Calculated properties

r2SCAN+rVV10 predicts that a surface Cu atom (bonded to 8 Cu, and to 2 C and Co of the adsorbate; 0.1 Å above the adsorbate-free surface's top heavy atom) beside the adsorbed product of the step CoCp(CO)2 → Co(C5H5)(CO)* + CO* on clean Cu(100) (surface coverage 0.99 nm⁻²) (remark: the product may have lower forms) has a minimum bond distance r_min(Cu–Cu) of 2.50 Å, a max. Cu-Cu bond distance of 2.61 Å, a distance from Cu to the nearest C atom of the adsorbate of 2.31 Å, a d_max(Cu–C) to the adsorbate of 2.45 Å and a surface–adsorbate Cu–Co bond length of 2.49 Å.